DFT results

CsTh2As3 (P63/mmc) by r2SCAN+rVV10 → V/N 32.6 Å³ per atom
MgRhIr2O8 (Immm) by r2SCAN → E_f -1.26 eV/atom
MgTeO3 (P6322) by HSE06 → calculated band gap 4.47 eV
Pb2(PO4)I (P21/c) by r2SCAN → incompressibility 28 GPa
SrCa2SbI3 (P4/mmm), (100) surface by r2SCAN → surface energy per unit area 0.34 J m-2
Ti7O11N2 (C2/m) by r2SCAN (remark: no self-trapped carrier was found) → EST (electron) 0.00 eV
Cu24Al7Sn (Pm-3m), (111) slab by r2SCAN → surface energy per unit area 1.39 J m-2
TiCoGa5 (P4/mmm) by r2SCAN → density ρ 7.24 g/cm³, ΔE vs. competing phases -7 meV atom⁻¹, cohesive energy Ec 3.69 eV/atom, DOS at the Fermi level 0.35 per eV per atom
YAgHfSe4 (P4122) by HSE06 → calculated band gap 1.56 eV
Sc35GeN32 (P4/mmm) by r2SCAN → density ρ 4.27 g/cm³, ΔE vs. competing phases 16 meV atom⁻¹, cohesive energy Ec 6.46 eV/atom, DOS at the Fermi level 0.16 per eV per atom
LiHf4Ta14Re16Bi4 (P4/mmm) by r2SCAN, for its lowest face → γs 0.24 J m-2, work function 2.37 eV
BiPaO4 (I41/amd), (112) slab by r2SCAN → surface energy per unit area 0.64 J m-2
Zn15Al (P-6m2), face: (0 0 1) by r2SCAN+rVV10 → area fraction of {0001} facets in the Wulff shape 37 %
TlBa2BiO6 (P21/c) by r2SCAN → G 37 GPa, tensile modulus 100 GPa
Li2MgSiS4 (Pmn21) by HSE06 → calculated band gap 4.49 eV
LaCo4B (P6/mmm), compare: mixture by PBEsol against the same mixture relaxed again → PBEsol energy relative to the mixture of competing phases 10 meV atom⁻¹
AlB31N32 (P-43m) by HSE06 → net magnetic moment μ 0.00 μ_B/atom
Cu2MgSiTe4 (I-42m), (102) slab by r2SCAN+rVV10 → surface energy per unit area 0.52 J m-2
LuBiO2 (R-3m) by PBEsol → incompressibility 120 GPa
Sc3WRe5 (Imma) by r2SCAN → net magnetic moment μ 0.00 μ_B/atom
NaRhSn2 (I-42d) by r2SCAN → E_f -0.07 eV/atom
CsSc3Hf2N6 (P-3m1) by r2SCAN → V/N 13.3 Å³ per atom
Cs2Cu2TiGeO6 (P21/m), (001) slab by HSE06, as a correction to r2SCAN → IP_HSE06 2.78 eV, EA (HSE06) 0.41 eV
BaZn3(NH2)3F5 (P1) by r2SCAN → self-trapping energy of the hole polaron 1.71 eV, self-trapped hole (STH) level above Ev 3.43 eV
LaTi3TaN5 (Pmmn), (001) slab by PBEsol → work function Φ 1.65 eV
RaHfO3 (Pm-3m) by r2SCAN → E_f -3.57 eV/atom
ZnScGaO4 (P2/m) by HSE06 → calculated direct band gap 4.29 eV, density ρ 5.10 g/cm³, ΔE vs. competing phases 26 meV atom⁻¹
GaRuO4 (P21/c) by r2SCAN+rVV10 → V/N 10.2 Å³ per atom
AcBeGe (P63/mmc) by r2SCAN → largest atomic magnetic moment 0.15 Bohr magnetons, saturation magnetisation μ_0M_s 0.10 T, absolute DOS spin polarization at EF 25 %
Zr2VSi2 (P4/mbm), (301) surface by r2SCAN → work function Φ 3.92 eV
Ca3Ga3Ge2SbO14 (P321), (20-21) slab by PBEsol (remark: may be polar) → surface energy per unit area 1.17 J m-2
MgThN2 (R-3m) by r2SCAN → V/N 14.8 Å³ per atom